free-standing (011) slab of polar orthorhombic (Pca21) ZrO₂ with 8 cation layers, NH-for-O substitution on both sides, 1 per side per 38 Å² cell, polar c-axis, sides named by the as-cut polarization direction by HSE06 on r²SCAN+rVV10 geometries (remark: not checked against measurements; the film left that phase as it relaxed, and what it became depends on the search; sensitive to the arrangement of H; the k-mesh can miss a band edge) -> IP of the P+ surface 6.05 eV, ionization potential of the negatively polarized surface 6.05 eV, electron affinity χ of the positively poled surface 1.36 eV, EA (negative polar face) 1.36 eV, calculated energy gap (counting any surface states) 4.70 eV
4H-SiC, Ta in an interstitial position (Taᵢ), 4H polytype, charge 0, spin 1/2, about C3v symmetry, nucleus: Si with 4 C at 1.86 to 1.88 Å, 4.98 Å from the atom with the most spin, mean of 3 alike by HSE -> net unpaired spin inside the atomic Voronoi polyhedron 0.003 electrons, l = 0 projected spin population in the atom's PAW sphere 0.001 electrons, net p-electron spin within the atom's projector augmented-wave sphere 0.001 electrons